Computed values

Formula & System & Functional & Remark & Result \\
\hline
an adlayer of MeCp on Ir(100) & 1.19 nm² cell & optB88-vdW//rev-vdW-DF2 & not checked against measurements; a forced packing, past saturation & integral formation energy per adsorbate at 4.2 nm⁻², CH4(g)/H2(g) references 4.97 eV \\
an adlayer of Al(CH3) on Al/Cu-terminated θ-CuAl2(101) & 1.41 nm² cell & rev-vdW-DF2 & not checked against measurements; lies above a mixture of thinner and denser layers in rev-vdW-DF2 & average formation energy per adsorbate with respect to solid Al, CH4 gas and H2 gas, 2.8 adsorbates/nm² 0.16 eV \\